Y3O4I (P4/mmm) was studied in PBEsol, where its lowest optical phonon frequency at Γ (imaginary shown as negative) equals 18.62 cm^-1. Within WC, O6 Ru1 Sr2 Ti1 (Fm-3m) is found to have a magnetic moment of 0.20 μ_B/atom. Al2 O7 Zr2 (Fd-3m) was studied in HSE06, where its heat of formation equals -2.60 eV per atom. Within HSE12, Al3 Co1 Ni1 Ru1 (P4mm) (biaxial ε∥ = +1%, (001) plane) is found to have a near-Fermi-level density of states (DOS, window half-width ≈ 0.2 eV) of 0.172 states/eV per atom, an energy difference ΔE with respect to the unstrained lattice of 3.130 meV per atom and an average of the two in-plane principal stresses (tension taken as positive) of 4.042 GPa. Al4 Ni3 Pt1 (Pmmm) (fixed Ru3PtAl4 cell) was studied in HSE06, where its near-Fermi-level density of states (DOS, window half-width ≈ 0.2 eV) equals 0.277 states/eV per atom. 2H-MoTe2 (+2.4% [11-20]/[0001] shear strain) was studied in r2SCAN+rVV10, where its mean nearest-neighbor separation equals 2.718 Å, its min. Mo–1NN distance equals 2.718 Å and its maximum distance from Mo to its first-shell neighbors equals 2.723 Å. Within PBEsol, ordered Ba0.5Ca0.5As (P-6m2) (remark: without LO-TO splitting) is found to have an ω_max(Γ) of 222 cm^-1. Within PBEsol, C5 Ge1 Si5 Sn1 (P3m1) (biaxial ε∥ = +0.8%, (0001) plane) (remark: without LO-TO splitting) is found to have an ω_max(Γ) of 861 cm^-1. Within HISS, ordered Na2AuP0.5Sb0.5 (Amm2) is found to have a cell volume per atom of 24.0 Å³/atom. ordered Sr0.5Ca0.5HfO3 (Pmc21) was studied in r2SCAN, where its heat of formation equals -3.64 eV per atom. Within r2SCAN, Bi1 Cu2 La1 O2 Te2 (P4mm) is found to have a lowest optical phonon frequency at Γ (imaginary shown as negative) of 11.41 cm^-1. Within r2SCAN+rVV10, K2SCl6 (C2/m) (remark: doubtful) is found to have a me* of 0.50 m_e. Cl1 Cs1 O2 (Cmcm) was studied in r2SCAN, where its lowest optical phonon frequency at Γ (imaginary shown as negative) equals 25.18 cm^-1, its average electronic part of the relative permittivity equals 2.503 and its long-wavelength refractive index n∞ averaged over polarisation directions equals 1.582. Cd2BeSeTe2 (P3m1) was studied in PET-OMAD-S (machine-learned potential), where its lowest optical phonon frequency at Γ (imaginary shown as negative) equals 12.96 cm^-1. La1 S3 Y1 (Cmcm) was studied in r2SCAN, where its cell volume per atom equals 24.6 Å³/atom. C3 Nb5 W1 (P3m1) was studied in r2SCAN, where its lattice constant a equals 3.121 Å, its lattice constant c equals 14.74 Å, its crystal density equals 9.139 g cm⁻³ and its mean nearest-neighbor separation equals 2.178 Å.